First-principles data

Crystal  Symmetry  Functional  Result
AuRu(CN)3  C2/m  DFT (r2SCAN)  density ρ 5.16 g/cc; E_coh per atom 5.39 eV/atom
NaCa2Pt2  Immm  DFT (r2SCAN)  density ρ 7.20 g/cc; decomposition energy ΔEd (compound minus competing phases) 60 meV/atom; E_coh per atom 4.04 eV/atom; DOS at EF 0.29 per eV per atom